Computed values

Q: What does r2SCAN ΔSCF on r2SCAN+rVV10 geometries give for a surface Zr atom (bonded to 6 O, and to O of the adsorbate; 1.1 Å below the adsorbate-free surface's top heavy atom) beside the adsorbed product of the step O-HfCl3* + H2O → O-HfCl2(OH)* + HCl (earlier: HfCl4 binds at O-H and loses Cl as HCl) on OH-terminated m-ZrO2(001) (7.5 bridging OH nm⁻²) (coverage 0.93 per nm²) (remark: its lab check passed, but had no case like this; its calibration, in a metal, may not carry over; the product may have lower forms; less sure for a transition metal in a compound)?
A: The Zr 3d5/2 core ionization energy (relative to the vacuum level of the surface with no adsorbate, calibrated using one experimental peak) is 186.86 eV.

Task: estimate the r2SCAN ΔSCF result for La on Hf's site next to a vacancy of O in monoclinic HfO2 (P21/c) (charge -1, on the O site with 3 Hf at 2.04 to 2.14 Å, atom: Hf with 6 O at 2.08 to 2.34 Å, 2.0 Å from the defect) (remark: such values missed their lab check, which had only other elements; the frozen core may make Hf's shifts 10 to 20% too large).
Answer: Hf 4f core-level shift relative to the perfect crystal -0.86 eV, initial-state contribution to the Hf 4f core-level shift relative to the perfect crystal -0.38 eV and core-hole screening component of the hafnium 4f XPS chemical shift vs. the defect-free crystal -0.48 eV

Task: estimate the HSE06 + one-dimensional multiphonon theory result for the (V_Ga–In_Ga) defect complex in wurtzite gallium nitride (net spin 3 μB at charge 0 and 2 μB at charge -1) (remark: the spin is unsure; the carrier changes its orbital on the way; from an extrapolated curve; other routes probably dominate; such values missed their lab check badly, and real capture can be far faster).
Answer: hole capture cross-section σp at 300 K via direct multiphonon emission, defect charge q = -1 before capture 4.5e-18 cm², hole capture cross-section σp at 150 K via direct multiphonon emission, defect charge q = -1 before capture 3.4e-18 cm², hole capture cross-section σp at 450 K via direct multiphonon emission, defect charge q = -1 before capture 9.1e-18 cm², hole capture coefficient Cp at 300 K by direct multiphonon capture, initial charge state -1 4.6e-11 cm³/s and local Arrhenius activation energy of the cross-section for capturing a hole at charge -1, near 300 K 0.03 eV

Task: estimate the r2SCAN-D4//ωB97X-D3(BJ) result for the gas-phase protolysis Hf(CH3O)2Cl2 + CH3OH → Hf(CH3O)3Cl + HCl (remark: the same calculation in ωB97M-V missed its lab check on transition metals' reaction enthalpies).
Answer: heat of reaction ΔH at 298 K 25.4 kJ/mol

Task: estimate the rev-vdW-DF2 result for cleavage of hydrogen from surface-bound CH2CHCH2, with CH2CHCH and H both staying adsorbed, on NiAl(100) terminated by aluminum.
Answer: r(C···H) of the scissile bond in the transition structure 1.57 Å, TS imaginary mode frequency with a frozen slab (absolute value) 1037 cm^-1, Bader charge on the adsorbate in the transition state (net) -1.71 e and ZPE difference between transition state and initial state -0.19 eV

Q: What does r2SCAN+rVV10//rev-vdW-DF2 give for the reaction Si2H6* → 2 SiH3* on Si-terminated tetragonal WSi2(112) precovered with 4.8 CH3 per nm² (1.24 nm² cell) (remark: not checked against measurements)?
A: The ΔE of reaction with adsorbates at infinite separation is -0.21 eV.

Task: estimate the HSE06 result for a Mg_B center in hexagonal boron nitride (at the measured lattice, charge 0, spin 1/2, about C1 symmetry, nucleus: B with 3 N at 1.39 to 1.47 Å, 3.02 Å from the atom with the most spin) (remark: in a test radical the isotropic part was over 25% off the all-electron value).
Answer: isotropic component of the boron-11 hyperfine interaction -6.10 MHz and ¹¹B anisotropic hyperfine constant b (A∥ = a + 2b) 1.13 MHz

Q: What does r2SCAN on r2SCAN+rVV10 geometries give for a surface O atom (bonded to Ga, and to Mo of the adsorbate; 1.0 Å above the adsorbate-free surface's top heavy atom) beside reacted MoF6 (split into F4Mo (on Ga and O) and 2 × F (on Ga)) on pristine (010) facet of β-phase Ga2O3 (coverage 0.73 per nm²) (remark: the surface is metastable, as it has a lower form; other products may be lower; less sure, as electrons probably drifted into a level that the hole pulls down)?
A: The net Bader charge of the core-ionized oxygen atom, core-hole charge included is -0.63 e.

Q: What does optB88-vdW//rev-vdW-DF2 give for CH3OH(ads) → CH3O(ads) + H(ads) on HfN(100) with mixed Hf/N termination (remark: the same calculation in rev-vdW-DF2 missed its lab check)?
A: The forward activation barrier from the adsorbed reactant is 0.38 eV and the apparent activation energy relative to the gas-phase reactant is -0.59 eV.

Task: estimate the rev-vdW-DF2 result for Si2Cl6 decomposition (Si2Cl6* → 2 SiCl3*) on Co/Si-terminated CoSi(100) predosed with 3.4 PF3 per nm² (1.17 nm² cell) (remark: the barrier may be far too high, as the path may not begin at the reactant's lowest pose; further bonds break past the saddle).
Answer: breaking Si–Si bond length in the transition state 3.06 Å, TS imaginary mode frequency with a frozen slab (absolute value) 123 cm^-1, Bader charge on the adsorbate in the transition state (net) -0.70 e and ZPE difference between transition state and initial state -0.03 eV

Task: estimate the r²SCAN result for an In atom (bonded to 5 O; to 6 O without the defect; 2.33 Å from the defect) at an O vacancy (charge +2; the missing O was bonded to 2 In and 1 Ga; nearest metals In at 2.3 Å, In at 2.3 Å, Ga at 3.2 Å, Ga at 3.3 Å and Ga at 3.3 Å) in amorphous oxide with a metal composition of In:Ga:Zn = 1:1:2 (remark: not checked against measurements; a learned potential made the glass; includes a lasting rearrangement of the glass; without the cell's charged background, about 0.2 eV higher per unit of positive charge; with the core hole its sign may differ).
Answer: In 1s BE shift (initial state only) vs. mean In BE of the defect-free film 0.34 eV and ΔEB(In 1s, initial state) with respect to the same site in the defect-free cell 0.32 eV

Task: estimate the r²SCAN result for V_N defect in the interface region of Si3N4 on GaN(1-100) (6.3 Å into the GaN from interface 2, at a site bonded to 4 Ga) (remark: one site in one model; the same calculation in HSE06 missed its lab check).
Answer: effective U for charge state 0 0.18 eV